Simulation summary

Q: What does r²SCAN give for P on Si's site with added H near the interface of SiO2 on Si(001) (2.7 Å into the Si from interface 1) (remark: one site in one model; shallow levels aren't counted; includes a wider rearrangement of the stack)?
A: The q for all E_F within the Si band gap is 0.00 e.

Q: What does HSE give for interstitial O near the interfaces of Hf0.5Zr0.5O2 on an interfacial SiO2 layer on Si(001) (1.7 Å into the amorphous Hf0.5Zr0.5O2 from interface 2, the first interface of SiO2 with Hf0.5Zr0.5O2, bonded to 1 Si + 1 Zr at charge -2) (remark: one site in one model; shallow levels aren't counted; the defect moves or rebonds away from this site)?
A: The q for all E_F within the Si band gap is -2 e.

Task: estimate the HSE result for DB_Si (Si2O back-bond configuration) with added H near the HfSiO4/Si(001) interface (at a depth of 0.7 Å in Si, measured from interface 1 between its upper (001) face and HfSiO4) (remark: one site in one model; shallow levels aren't counted; a lower structure may be missing).
Answer: q for all E_F within the Si band gap 0.00 e